Within PBEsol, Ag1 B2 C8 Cu1 N8 (F-43m) (remark: doubtful: the cell and its end members may not have kept one structure) is found to have an excess enthalpy over a mechanical mixture of P-43m CuBC4N4 and P-43m AgBC4N4 of 21.12 meV per atom.
Lu on the Sr site in scheelite strontium tungstate (I41/a) (with 25% lutetium) was studied in PBEsol, where its calculated largest energy gap near the Fermi level equals 3.803 eV and its calculated energy of the lowest unoccupied state relative to the highest occupied state equals 0.000 eV.